First-principles data

- B/P co-doped amorphous silica (3 B and 2 P per 14 Si, Si28B6P4O75 supercell), reaction Si-O + H2O → Si-OH + H-O of one molecule with one Si-O bond, for cleavage of one 1.62 Å bond selected for a low transition-state energy, where the attacked Si has 4 O neighbors and the departing O has 2 Si neighbors, with an Si–O–Si angle of 133°: PBE0-D3(BJ) on r²SCAN+rVV10 geometries (remark: the glass is a bond-switching model) theoretical band gap Eg at Γ of the pristine host (no molecule present) 7.81 eV, theoretical reactant-state energy gap of the cell at the Gamma point (molecule alongside) 7.79 eV, theoretical band gap Eg at Γ for the transition structure 7.78 eV, theoretical Γ-point band gap of the product supercell 7.76 eV
- β-Si3N4(0001) surface with 6.0 OH and 6.0 NH groups per nm², F atom (in HF, which has no bond to the surface; bonded to H; donating an H bond to O) of reacted F2 (split into HF (with H from the slab, with no bond to the surface) and F (on N)), coverage 0.67 × 10¹⁴ cm⁻²: r²SCAN on r²SCAN+rVV10 geometries (remark: the surface is metastable, as it has a lower form; other products may be lower) ground-state Bader charge of F -0.81 e, final-state partial charge on F from Bader analysis, including the charge of the core hole -0.02 e, adsorbate Bader electron gain in the core-hole state (overstates charge transfer) 0.18
- the reaction HCO* → CH* + O* on Ir(111) precovered with 5.8 CH per nm², 1.03 nm² cell: harmonic transition-state theory on optB88-vdW//rev-vdW-DF2 (remark: the same calculation in rev-vdW-DF2 missed its lab check on clean surfaces' barriers; the barrier may be too high, as the path starts above the reactants' lowest state) log10(k1/s⁻¹), forward step, T = 200 °C -6.9, log10(k1/s⁻¹), forward step, T = 300 °C -3.4, log10(k1/s⁻¹), forward step, T = 400 °C -0.9, lg(k_rev/s⁻¹) at 300 °C, site-normalised, unit coverages -0.4
- bare Cu(111) surface, reaction [CHO2]* + HfCl4 → Cl* + [CHO2]HfCl3* at a full inhibitor layer of HCOOH (bound by HCOOH → CHO2* + ½ H2; 6.7 per nm²), surface cell area 1.48 nm², p = 10 Pa: transition-state theory on optB88-vdW//r²SCAN+rVV10 (remark: not checked against measurements; with estimated vibrations) Arrhenius activation energy of the reaction from the adsorbed state at 250 °C 0.09 eV, log10(k/s⁻¹) from the adsorbed state at 250 °C 12.3, common logarithm of the rate coefficient for the reverse process (per second) at 250 °C 8.4, log10 of the site-normalized forward reaction rate in s⁻¹ at 250 °C, treating the reaction as irreversible 4.1
- a-InGaZnO (In:Ga:Zn = 1:1:4), Ga atom (bonded to 4 O; 3.31 Å from the defect) at an O vacancy (charge 0; the missing O was bonded to 1 In, 1 Ga and 1 Zn; nearest metals Ga at 1.4 Å, Zn at 1.5 Å, In at 2.8 Å, Ga at 3.3 Å and Zn at 3.5 Å): DFT-r2SCAN (remark: not checked against measurements; a learned potential made the glass; with the core hole its sign may differ) initial-state chemical shift of the Ga 1s binding energy from its mean in the defect-free film -0.05 eV, initial-state Ga 1s core-level shift (CLS) from the same atom's binding energy in the pristine structure -0.03 eV
- the second intermediate in the aqueous cleavage of the Si-O bond of Si(OSiH3)2(OCH3)-OSiH3 (a cluster model of SiO2) by acid hydrolysis with H3O⁺, 3 further explicit waters, etchant at 1 mol/L, associative path; at this point: adduct: B3LYP-D4/C-PCM interatomic distance r(Si-O) for the bond to the departing group 1.941 Å
- phosphosilicate glass (PSG) with P:Si = 1:8 (Si32P4O74 model), reaction P-O + HCl → P-Cl + H-O of one molecule with one P-O bond, for cleavage of one 1.6 Å bond selected for a low transition-state energy, where the attacked P has 4 O neighbors and the departing O has 2 P neighbors, with an P–O–P angle of 133°: rev-vdW-DF2 on r²SCAN+rVV10 geometries (remark: the same calculation in r2SCAN+rVV10 missed its lab check on reaction energies; the glass is a bond-switching model) reaction energy relative to the gas-phase molecule and the pristine glass (negative = exothermic) 0.82 eV
- gas-phase reaction ZrPh(NMe2)3 → Zr(NMe2)3 + Ph: PBE0-D3(BJ) (remark: not checked against measurements) BDE_298 343.0 kJ/mol, ΔrS(298 K, 1 bar) 172 J/(mol K)
- a-InGaZnO (In:Ga:Zn = 5:1:6), free of defects: DFT-r2SCAN (remark: such values missed their lab check, which had only other elements; a learned potential made the glass) ¹¹⁵In C_Q magnitude averaged over sites and over 4 quenched models 198 MHz, mean ¹¹⁵In NQCC magnitude (C_Q, lowest of 4 quenched configurations) 183 MHz, average magnitude of the ¹¹⁵In quadrupole coupling constant C_Q, highest of 4 melt-quenched structures 220 MHz, scatter (1σ) of the mean size of the quadrupole coupling C_Q of ¹¹⁵In (over 4 quenched samples) 17 MHz
- interstitial O in amorphous In-Ga-Zn-O with an In:Ga:Zn atomic ratio of 3:2:1, at a site where it rests at charge 0 as a peroxide ion, with O bonded to In at 2.11 Å, In at 2.34 Å, In at 2.56 Å, and O bonded to In at 2.17 Å, In at 2.26 Å, In at 2.31 Å: HISS (remark: a learned potential made the glass; not checked against measurements, and a related check on crystals missed; a single hole may be bound too weakly; one site in one model; includes a lasting rearrangement of the glass) U_eff -0.99 eV
- WC (P-6m2), free-standing 1.28 nm thick (0001) film, 9 atomic layers, both faces W-terminated: DFT-r2SCAN Fermi-level DOS per atom 0.174 states/(eV atom)
- transition state of the gas-phase protolysis Mo(CH2CHCH2)Cp(CO)2 + CH3OH → Mo(CH3O)Cp(CO)2 + CH3CHCH2, singlet pathway: ωB97X-D3(BJ) incipient H–C bond distance 1.35 Å, Mayer bond order between the bond-forming H and C atoms 0.58
- gas-phase reaction e + AgS → Ag⁺ + S + 2e: ωB97M-V//ωB97X-D3(BJ) (remark: not checked against measurements) minimum energy thermochemically required for the reaction at 0 K 9.68 eV
- the reaction AlH(CH3)2F* + RuF4* → Al(CH3)2F* + RuHF4* on Al-terminated RuAl(100): harmonic transition-state theory on r²SCAN+rVV10//rev-vdW-DF2 (remark: the same calculation in rev-vdW-DF2 missed its lab check on barriers; the barrier may be too low, as DFT didn't follow the whole path; a much lower path may exist) log10 of the forward reaction rate per site in s⁻¹ at unit coverages and 200 °C -3.7, log10 of the forward reaction rate per site in s⁻¹ at unit coverages and 300 °C -0.7, log10 of the forward reaction rate per site in s⁻¹ at unit coverages and 400 °C 1.3, lg(k_rev/s⁻¹) at 300 °C, site-normalised, unit coverages 4.8
- a bilayer of α-In2Se3 (fourfold side down) on α-In2Se3 (fourfold side up) sliding from AcBbA BcCaB to AcBbA CaAbC stacking, under a vertical pressure of 1 GPa, sites lettered from the bottom, anions in capitals: optB86b-vdW (remark: not checked against measurements) 2D elastic stiffness c11 (single layer) 67.0 N/m, 2D elastic stiffness c12 (single layer) 26.5 N/m
- gaseous TiCl3(OtBu), name: (tert-butoxo)trichlorotitanium: ωB97X-D3(BJ) distance from the titanium centre to a ligand chlorine atom 2.188 Å, Ti-O internuclear distance 1.705 Å, smallest angle between two Ti–Cl bonds at the same Ti atom 110 deg, largest Cl–Ti–Cl bond angle 111 deg, smallest Cl–Ti–O valence angle 108 deg, largest chlorine–titanium–oxygen bond angle 109 deg
- chlorinated m-HfO2(-111) with 9.2 Cl/nm², ligand transfer Cl* + Zn(C2H5)2 → C2H5* + ZnCl(C2H5), which hands C2H5 to a top Hf atom (originally bonded to 4 O and 3 Cl), A = 1.31 nm² per surface cell: RPBE//r²SCAN+rVV10 (remark: not checked against measurements; includes the strain of a crowded layer) adsorption energy of the unreacted molecule (negative = exothermic) 0.35 eV
- bare Ru(0001) surface, reaction [C2H5S]* + Ru(EtCp)2 → EtCp* + [C2H5S]Ru(EtCp) (Ru(EtCp)2 = bis(ethylcyclopentadienyl)ruthenium) at a full inhibitor layer of ethanethiol (bound by EtSH → C2H5S* + ½ H2; 6.3 per nm²), surface cell area 1.57 nm², p = 10 Pa: transition-state theory on r²SCAN+rVV10 (remark: not checked against measurements; a structure isn't fully relaxed; an inhibitor lifts off the surface, over an unknown barrier; from a constrained structure, not a true saddle; the final products' energy is unknown; with estimated vibrations) log10(r_net / s⁻¹) per site at 150 °C, competing reactions neglected -62.9, log10(r_net / s⁻¹) per site at 250 °C, competing reactions neglected -51.2, log10(r_net / s⁻¹) per site at 350 °C, competing reactions neglected -43.2
- an isolated pair of neutral N and V atoms, lowest electronic state found, the interaction energy over the bare nuclei's repulsion: scalar-relativistic r²SCAN (remark: not checked against measurements; r2SCAN's free V atom has a configuration that isn't the lowest in CCSD(T)) screening function at an interatomic distance of 0.7 Å 0.0333, screening function at an interatomic distance of 0.8 Å 0.0204, screening function at an interatomic distance of 0.9 Å 0.0119, screening function at an interatomic distance of 1 Å 0.00647, screening function at an interatomic distance of 1.1 Å 0.00280, screening function at an interatomic distance of 1.2 Å 0.000260
- gas-phase reaction MoF4 + NH3 → MoF3(NH2) + HF: CCSD(T)//PBE0-D3(BJ) (remark: not checked against measurements) reaction enthalpy ΔHr at T = 298 K 26.7 kJ/mol
- adlayer of fluorine atoms on the Ni/Si-terminated NiSi(010) slab (bulk lattice parameters b < a < c), lateral cell area: 1.16 nm²: r²SCAN+rVV10//rev-vdW-DF2 (remark: not checked against measurements; the surface itself rearranges; at best metastable in rev-vdW-DF2; may be far too high, as forms that rebuild the surface were set aside) average formation energy per adsorbate at a coverage of 13.9 nm⁻², relative to gas-phase F2 -3.97 eV, average formation energy per adsorbate at a coverage of 14.7 nm⁻², relative to gas-phase F2 -3.85 eV
- dissociation of CCCC* into CCC* and C* on Si-terminated RhSi(011) (MnP structure, lattice parameters b < a < c): optB88-vdW//rev-vdW-DF2 (remark: the same calculation in rev-vdW-DF2 missed its lab check) reaction barrier measured from the adsorbed reactant 2.21 eV
- gaseous Mo(CO)2(N2), name: dicarbonyl(dinitrogen)molybdenum: CCSD(T)//ωB97X-D3(BJ) (remark: not checked against measurements) VEA 1.19 eV, electron affinity E(optimized neutral) − E(optimized anion) 1.28 eV, negative-ion vertical detachment energy 1.26 eV
- amorphous InGaZnO4, Zn atom (neighbours O at 1.93, 1.97, 1.99 and 2.07 Å; H at 1.81 Å; nearest metal Zn at 2.80 Å; 1.81 Å from the defect) at an O vacancy holding two H (charge +1; as two H on metals; the missing O was bonded to 1 Ga and 3 Zn; nearest metals Zn at 1.8 Å, Zn at 1.9 Å, Zn at 2.6 Å, Ga at 3.1 Å and In at 3.4 Å): LAK on r²SCAN geometries (remark: a learned potential made the glass; the structure isn't a minimum in HSE06; this form is never the stable one in HSE06) s-channel spin population in the atom's projector augmented-wave sphere -0.009 electrons, atomic p spin population (PAW sphere) -0.004 electrons, nd↑ − nd↓ in the atom's PAW sphere 0.068 electrons
- Ti at the Ru(0001)/TiN(111) coincidence interface with N-terminated TiN, on the most open Ru position, 1 solute per 1.01 nm², 16:13 surface-cell ratio, 13.9° in-plane rotation, TiN under 0.3% and 0.3% strain: DFT-r2SCAN (remark: not checked against measurements; an idealized interface, with no sites tried inside the TiN) segregation energy relative to a substitutional site in bulk Ru (negative = favorable segregation) -0.16 eV
- 2H-MoTe2:Nb (P63/mmc, [Nb] = 4.1×10²⁰ cm⁻³, 3.12% of Mo sites), bulk layered material, ordered neutral dopants, lattice constants fixed at pristine r2SCAN+rVV10 values, SOC neglected: LAK on r²SCAN+rVV10 geometries (remark: the same calculation in HSE06 missed its lab check; the sampled k-points may miss some valleys) hole conductivity effective mass 1.15 m₀, ħω_p 0.697 eV
- (O2)_i in a-In2O3: DD-PBE0 (remark: a learned potential made the glass; not checked against measurements, and a related check on crystals missed) standard deviation over sites beside voids of the effective correlation energy U 0.59 eV
- diamond cubic Si (No. 227), iridium substitutional, global-minimum configuration found for each charge state: DD-r²SCAN minimum principal component of the elastic dipole tensor for q = 0 (positive = expansive) -4.2 eV, second-largest principal component of the elastic dipole tensor for charge state 0 (positive if the defect expands the lattice) -4.2 eV, largest eigenvalue of the defect force-dipole tensor at charge 0 (positive when the defect expands the lattice) 3.3 eV
- Cl substituting for S in free-standing monolayer 2H-MoS2: dielectric-dependent range-separated hybrid r²SCAN (remark: such values missed their lab check) transition level ε(+/0) measured from the VBM 1.67 eV, transition level ε(+/0) measured down from the CBM 1.08 eV, ε(+1/0) vs. vacuum -4.99 eV, transition level ε(0/-) measured from the VBM 2.61 eV, transition level ε(0/-) measured down from the CBM 0.15 eV, ε(0/-1) vs. vacuum -4.05 eV
- O_i defect in amorphous In-Zn oxide, cation ratio In:Zn = 1:1, at a site where it rests at charge 0 as a peroxide ion, with O bonded to Zn at 2.08 Å, In at 2.18 Å, and O bonded to Zn at 1.96 Å, In at 2.19 Å, Zn at 2.36 Å: DD-PBE0 (remark: a learned potential made the glass; not checked against measurements, and a related check on crystals missed; a single hole may be bound too weakly; one site in one model) transition level ε(0/-) measured down from the CBM 0.50 eV, transition level ε(-/2-) measured down from the CBM 1.43 eV, transition level ε(0/-) measured from the VBM 2.26 eV, transition level ε(-/2-) measured from the VBM 1.33 eV
- α-quartz SiO2(0001) with 9.7 geminal silanols per nm², etch step (*O)2SiF(OH) + HF(g) → (*O)2SiF2 + H2O(g) (HF replacing OH), 1.44 nm² cell: HSE06-D3(BJ)//r²SCAN+rVV10 with a CCSD(T) cluster correction (remark: r2SCAN+rVV10 missed its lab check on barriers) forward barrier from the adsorbed state 1.20 eV, ETS (relative to separated reactants) 0.73 eV, ΔE‡_rev (adsorbed products → TS) 0.88 eV
- the reaction CH2C* → CH2* + C* on Al/Ir-terminated IrAl(110): harmonic transition-state theory on optB88-vdW//rev-vdW-DF2 (remark: the same calculation in rev-vdW-DF2 missed its lab check on barriers) log10(k1/s⁻¹), forward step, T = 200 °C -9.0, log10(k1/s⁻¹), forward step, T = 300 °C -5.2, log10(k1/s⁻¹), forward step, T = 400 °C -2.5, lg(k_rev/s⁻¹) at 300 °C, site-normalised, unit coverages 4.7